Calculated properties

Hf-Zr-Ti-Ag compound Hf3Zr2TiAg6 in Cmm2, no. 35 / r2SCAN+D3(BJ) / mean density of states in a window of roughly ±0.4 eV centred on EF: 0.518 states/eV per atom
ZrPdSi (zirconium palladium silicide) in P6_3mc, no. 186 / DFT-r2SCAN / mean density of states in a window of roughly ±0.2 eV centred on EF: 0.252 states/eV per atom
CrPt in Pmma / DFT (LDA) / mean density of states in a window of roughly ±0.4 eV centred on EF: 1.167 states/eV per atom / largest local spin magnetic moment μ_spin: 2.316 Bohr magnetons; vs experiment: CrPt (CuAuI type, P4/mmm): ordered moment = 2.24 μB (for Cr, 300 K, atomically ordered)
TlNiScF6 (thallium nickel scandium fluoride) in P312, no. 149 / TPSS / total magnetic moment per atom: 0.2 μ_B/atom
Nb-Mo compound NbMo in Pm-3m, no. 221 / TPSS (remark: doubtful: it includes the strain energy of another functional's geometry) / formation enthalpy: -0.1 eV/atom
HgZn4SeTe4 in Cm, no. 8, pressurized to 1.5 GPa / DFT-r2SCAN / hole eff. mass (directional harmonic avg.): 0.401 m_0
Zn4P6N12S in I-43m, -4.5% uniaxial strain along [111] / DFT-PBEsol / average electron effective mass: 2.35 m_0
V-Sn compound VSn in P6/mmm, no. 191, biaxially strained by -1% in the (10-10) plane / PBEsol+DMFT / theoretical band gap: 0.0 eV